r²SCAN gives an In atom (bonded to 4 O; to 5 O without the defect; 3.75 Å from the defect) at interstitial H (charge -1; as a hydroxyl; nearest metals Ga at 2.4 Å, Zn at 2.5 Å, Ga at 3.1 Å, Ga at 3.6 Å and Zn at 3.6 Å) in low-density non-crystalline InGaZnO4 (mass density 5.24 g/cm³) (remark: not checked against measurements; a learned potential made the glass; it may ionize in a larger cell; metals trap two of the electrons, and in HSE06 such forms are almost never as stable as charge +1; includes a lasting rearrangement of the glass; without the cell's charged background, about 0.2 eV higher per unit of positive charge; with the core hole its sign may differ) an initial-state In 1s core-level binding energy shift relative to the In average in the defect-free film of 0.36 eV and an In 1s binding energy shift without final-state effects, relative to the same atom in the absence of the defect of 0.04 eV.
RPBE//r²SCAN+rVV10 gives the etch reaction Mo(s) + 4 CO(g) → Mo(CO)4(g) of solid Mo (Im-3m) (remark: only r2SCAN+rVV10 has a lab check's verdict) an overall energy of reaction per atom etched of -1.56 eV.
HSE predicts that S substituting for O (S_O) in tetragonal HfO2 (#137) (remark: this charge state isn't settled) has a shortest S–O separation, defect charge +4 of 1.58 Å, a displacement of S from the lattice site in charge state +4 of 1.20 Å, a shortest S–O separation, defect charge +2 of 1.66 Å, a displacement of S from the lattice site in charge state +2 of 0.13 Å, a shortest S–Hf separation, defect charge 0 of 2.40 Å and a displacement of S from the lattice site in charge state 0 of 0.27 Å.
r²SCAN+rVV10 gives a single Pd adatom on Ru(0001), with a quarter layer of O in hcp hollows (2×2) (unreacted with the surface) (remark: this method missed its lab check; the slab's magnetism may be an artefact) a binding energy relative to the free atom (positive = bound) of 3.69 eV.
PBEsol ΔSCF on r²SCAN+rVV10 geometries gives an Al atom (in C3H7AlO; bonded to O, and to 3 O of the surface) of the adsorbed product of the step O-H* + O-AlMe(OiPr)* → (O)2Al(OiPr)* + CH4 (earlier: AlMe2(OiPr) monomer binds at O-H and loses Me as CH4) on amorphous SiO2 with 4.1 OH groups/nm² (coverage 0.69 per nm²) (remark: its lab check passed, but had no case like this; one small patch, and a learned potential made the glass; the surface is metastable, as it has a lower form; its calibration, in a metal, may not carry over; the product may have lower forms) a BE(Al 2p3/2) relative to E_vac of the surface prior to adsorption (single-line experimental calibration) of 80.28 eV.
HSE06-D3(BJ)//r²SCAN+rVV10 predicts that the etch step (*Si)(*SiH)2SiH + HF(g) + H2O(g) → (*Si)(*SiH)SiHF + *SiH2 + H2O(g) (HF breaking the Si-Si chain bond, with H2O as the proton's relay) on H/Si(110) at a coverage of one H on every top-layer Si atom (1.25 nm² cell) (remark: not checked against measurements) has a pre-reaction coadsorption energy of the two molecules (negative values indicate binding) of -0.65 eV, a net energy change from isolated reactants to isolated products of -0.07 eV, a reaction energy ΔEr (free reactants to adsorbed products, desorption excluded) of -0.25 eV and a desorption energy E_des of the volatile product of 0.18 eV.
RPBE on r²SCAN geometries gives Fe substituting for Ti (Fe_Ti) in cubic TiN (#225) (remark: not checked against measurements) a solution energy of Fe relative to bulk Fe and bulk Ti of 3.60 eV.
PW6B95-D3(BJ)//ωB97X-D3(BJ) predicts that the gas-phase reaction C6H5NH2 + Si(OCH3)(OSiH3)3 → Si(OH)(OSiH3)3 + C6H5NHCH3 (second reactant: a molecular model of a methoxy group; surface modeled: silica) (remark: not checked against measurements) has an enthalpy of reaction at 298 K of -23.6 kJ mol⁻¹.
PBEsol + Boltzmann transport with a constant mean free path predicts that orthorhombic YTe3 (#63) (r2SCAN structure, axes a < c < b) (remark: the same calculation in r2SCAN missed its lab check; without dispersion, so weakly bound layers or chains may lie too far apart; so anisotropic that a polycrystal's value can lie far from the mean; numerically unsure, as it hardly conducts in one direction) has a weak-field ordinary Hall coefficient at 295 K with the magnetic field along the a axis of 0.695 ×10⁻¹⁰ m³/C, a low-field ordinary Hall constant at 295 K for a field applied along the b direction (positive if hole-like) of 0.055 ×10⁻¹⁰ m³/C, an ordinary weak-field Hall coefficient at 295 K with the field along the c axis (negative for electron-like carriers) of -9.88 ×10⁻¹⁰ m³/C and an ordinary Hall coefficient R0 in the weak-field limit at 295 K, averaged over directions (negative for electron-like carriers) of -3.04 ×10⁻¹⁰ m³/C.
rev-vdW-DF2 gives an adlayer of atomic I on Al-terminated Al3Ti(110) (1.4 nm² cell) a Φ at 3.6 adsorbates per nm² of 4.67 eV, a mean Bader charge per adsorbate at 3.6 per nm² of -0.68 e, a Φ at 4.3 adsorbates per nm² of 4.69 eV, a mean Bader charge per adsorbate at 4.3 per nm² of -0.68 e, a Φ at 5.0 adsorbates per nm² of 4.78 eV and a mean Bader charge per adsorbate at 5.0 per nm² of -0.67 e.